Pb₄Cd₂Se₃S₃ (P1)
functional: r²SCAN
remark: doubtful
directionally averaged hole effective mass (harmonic mean): 0.346 m_e

AgK₅O₂Se (P4/mmm), +2% uniaxial strain along [001], other dimensions held
functional: r²SCAN
remark: doubtful
directionally averaged hole effective mass (harmonic mean): 2.394 m_e